Computed values

r2SCAN predicts that bromine replacing iodine in a sheet of thorium nitride iodide (12.5% Br doping) has an ionization potential of 6.2 eV.
TPSS gives Al3GaGe4O14 (P1) (remark: doubtful) a mh* (harmonic average over directions) of 4.885 m₀.
LAK gives monoclinic Zr4Se2TeS5 (Cm) (remark: doubtful: it includes the strain energy of another functional's geometry) a formation energy from the elements of -1.6 eV/atom.
vdW-DF-cx gives the (100) surface of Ca2PdH4 (I4/mmm) (3.5 Å film) (remark: doubtful: it includes the strain energy of another functional's geometry) a γ_surf of 0.8 J m⁻².
LDA predicts that hexagonal La5Pb3S (P6_3/mcm) has a DOS within ~0.4 eV of EF of 0.693 states/eV per atom.
PBEsol gives the (100) facet of Ruddlesden-Popper strontium orthotitanate (I4/mmm) (3.9 Å thick film) a CBM depth below vacuum of 1.2 eV.
HSE06 gives the (001) surface of TiGeO4 (P21/c) (7.4 Å film) a calculated minimum direct band gap of 3.541 eV.
rVV10 predicts that a neutral S interstitial in TiSnTaS6 (Cm) (27-atom cell) has a DOS within ~0.4 eV of EF of 0.368 states/eV per atom.